DFT results

The B$_{C}$–Sn$_{C}$ complex in cubic diamond (C) (0 charge state, C_3v configuration) was studied in RPBE at r2SCAN's lattice, where its mean distance from B to 3 C neighbours (for the defect's B) equals 1.532 Å.